formula & method & exfoliation energy without the dispersion term [meV/Å²] \\
\hline
alpha-Hg$_2$MoO$_4$ & r²SCAN+D4 & 24.4 \\
molybdite (MoO$_3$) & r²SCAN+D4 & 7.3 \\